With r²SCAN, we obtain for Al$_{5}$AuTi$_{6}$ [P2/m, monoclinic] a sizes of spin moments (with spin-orbit coupling, Ti) of 0.71 μB.
Calculations on Ca2Pt3GeSi4 [P-4m2] with r²SCAN yield an absorption of a small sphere in water (400 to 700 nm) of 22 μm²/μm³ and an absorption of a small sphere in water (700 to 1350 nm) of 5.6 μm²/μm³.
Calculations on Ca$_{3}$Pd$_{2}$Pt [P4/mmm, tetragonal] with r²SCAN yield a unscreened plasma energy of free electrons of 4.02 eV, a least unscreened plasma energy over polarisations of 3.79 eV, a lowest plasmon of 9.99 eV, a plasmonic quality −ε1/ε2 at 633 nm of 1.4, a sunlight absorbed by an opaque piece of 32 % and a daylight through a 10 nm film of 44 %.
Calculations on F$_{3}$InMg [Pm$\bar{3}$m, cubic] with r2SCAN shifted to the HSE06 gap yield an onset of direct absorption at 10 per μm of 4.14 eV, a direct absorption at 589 nm of 0.00 per μm and an efficiency of an ideal solar cell 0.5 μm thick by direct absorption of 0.0 %.